First-principles data

When LiCaP (space group Pnma, No. 62) is calculated with DD-RSH-CAM, the computed excess of the least direct gap over the band gap by DD-RSH-CAM is 0.00 eV.
We ran DD-RSH-CAM with spin-orbit coupling on BeZn2Si3As6 (space group Fdd2, No. 43) and found that its computed excess of the least direct gap over the band gap by DD-RSH-CAM is 0.00 eV.
When NaLiAl2O4 (space group P2/m) is calculated with DD-RSH-CAM, the computed excess of the least direct gap over the band gap by DD-RSH-CAM is 0.00 eV.
We ran DD-RSH-CAM with spin-orbit coupling on Sc2SeSCl2 (space group P2/c, No. 13) and found that its computed excess of the least direct gap over the band gap by DD-RSH-CAM is 0.05 eV.
When calcium tellurate (space group P2/c, No. 13) is calculated with DD-RSH-CAM with spin-orbit coupling, the computed excess of the least direct gap over the band gap by DD-RSH-CAM is 0.00 eV.
When KY2SbTe2 (space group P-3m1, No. 164) is calculated with DD-RSH-CAM with spin-orbit coupling, the computed excess of the least direct gap over the band gap by DD-RSH-CAM is 1.26 eV.
We ran DD-RSH-CAM with spin-orbit coupling on ordered Ge0.5Si0.5Se2 (space group P21, No. 4) and found that its computed excess of the least direct gap over the band gap by DD-RSH-CAM is 0.26 eV.
We ran DD-RSH-CAM with spin-orbit coupling on LiHgBO3 (space group C2/c) and found that its computed excess of the least direct gap over the band gap by DD-RSH-CAM is 0.47 eV.
We ran DD-RSH-CAM with spin-orbit coupling on SrInGe4N7 (space group P63mc, No. 186) and found that its computed excess of the least direct gap over the band gap by DD-RSH-CAM is 0.00 eV.
When NaLuO2 (space group R-3m, No. 166) is calculated with DD-RSH-CAM with spin-orbit coupling, the computed excess of the least direct gap over the band gap by DD-RSH-CAM is 0.00 eV.
When CsCl-type rubidium fluoride is calculated with DD-RSH-CAM with spin-orbit coupling, the computed excess of the least direct gap over the band gap by DD-RSH-CAM is 0.00 eV.
When GeSi3C4 (space group P63mc) is calculated with DD-RSH-CAM with spin-orbit coupling, the computed excess of the least direct gap over the band gap by DD-RSH-CAM is 0.07 eV.